hcp Mg (P63/mmc): calculated and measured properties

Young's modulus: calculated: r2SCANh 60.1 GPa; DFT (LDA) 53.37 GPa; revTPSS 51.4 GPa; LAK 62.9 GPa; OFR2 57 GPa; DFT-PBEsol 51.17 GPa; PBE0 61.7 GPa; DFT-r2SCAN 56.3 GPa; HSE06+D3 63 GPa; DFT-PBE 48.56 GPa; optB88-vdW 43.2 GPa; MACE-MPA-0 (machine-learned potential) 48.47 GPa; vdW-DF3-opt2 44.7 GPa; DFT-HSE06 52.7 GPa | expt.: 44.8 GPa (hcp); 45 GPa (soft); 44 GPa (tensile); 44.7 GPa (isotropic)
C33: calculated: MS2 62.5 GPa; DFT-HSE06 72.7 GPa; PBE0 76.3 GPa; rVV10 67.8 GPa; DFT-PBEsol 69.74 GPa; revPBE+D3 80.9 GPa; B3LYP 66 GPa; MEAM (force field) 69.73 GPa; DFT-PBE 66.08 GPa; SCAN 64.6 GPa; r2SCAN+D3 80.8 GPa; DFT-r2SCAN 75.6 GPa; PET-MAD-S 1.6 (machine-learned potential) 73.11 GPa; PET-OMAD-S (machine-learned potential) 67.66 GPa | expt.: 58.7 GPa (hexagonal, single crystal)
C12: calculated: MACE-MPA-0 (machine-learned potential) 28.3 GPa; RPBE 25.2 GPa; LAK 31.2 GPa; MEAM (force field) 26.05 GPa; PBE0 23.7 GPa; rVV10 30.1 GPa; DFT-HSE06 26.1 GPa; DFT-PBE 26.29 GPa; r2SCAN+D3 31.2 GPa; revTPSS 29.5 GPa; HSEsol 27.3 GPa; DFT-r2SCAN 28.11 GPa; DFT (LDA) 27.75 GPa; optB86b-vdW 27.7 GPa | expt.: 25 GPa (hexagonal, single crystal, 298 K, adiabatic); 25.9 GPa
Melting point: calculated: DFT-PBEsol 935.5 K; DFT-r2SCAN 1043 K | expt.: 650 °C, or 923 K (hcp)
Electron-phonon coupling: calculated: DFT-r2SCAN 0.23; DFT-PBEsol 0.239; linear response in r2SCAN 0.23 | expt.: 0.29 (hcp, tunnelling, proximity tunnel effect); 0.28 (point-contact (transport-like) lambda, free-electron model, point-contact spectroscopy); 0.35
Debye temperature: calculated: revPBE 395 K; PET-OMat-S (machine-learned potential) 387.9 K; PET-OMAD-S (machine-learned potential) 388 K; vdW-DF2 385.1 K; BLYP 368.6 K; MEAM (force field) 383.4 K; DFT-r2SCAN 415.6 K; DFT-PBE 384.5 K; EAM (force field) 347.4 K; PET-MAD-S 1.6 (machine-learned potential) 398.4 K; DFT-PBEsol 393.6 K; DFT (LDA) 398.3 K; MACE-MPA-0 (machine-learned potential) 381.6 K | expt.: 400 K (hcp); 330 K (average value); 320 K (calorimetric, from Cv measurements); 406 K